transition-state theory on r2SCAN+rVV10 run on clean Si(111)-(2×2) adatom reconstruction, reaction SnH4(g) → SnH3* + H* (dissociative adsorption; SnH3 goes to the Si adatom and H to the Si rest atom) at an adatom and the nearest rest atom (bare Si and bare Si), 1.54 nm² cell (remark: this method missed its lab check on barriers; a barrierless path may exist; a lower path may exist) finished: log10(rate/s⁻¹) per free site from the gas at 1 Torr, 400 °C = 3.3, log10(rate/s⁻¹) per free site from the gas at 1 Torr, 600 °C = 3.1, log10(rate/s⁻¹) per free site from the gas at 1 Torr, 800 °C = 3.1, log10(rate/s⁻¹) per free site from the gas at 1 Torr, 1000 °C = 3.1, log10 of the rate coefficient in s⁻¹ for crossing the barrier out of the adsorbed state at 400 °C = 10.7, log10 of the rate coefficient in s⁻¹ for crossing the barrier out of the adsorbed state at 600 °C = 10.8